{"compound": "zinc-blende AlP", "space_group": "F-43m", "system": "Fe interstitial defect", "method": "DD-RSH-CAM", "nearest-neighbour Fe–P distance, charge state +2 [Å]": 2.40, "nearest-neighbour Fe–P distance, charge state +1 [Å]": 2.36}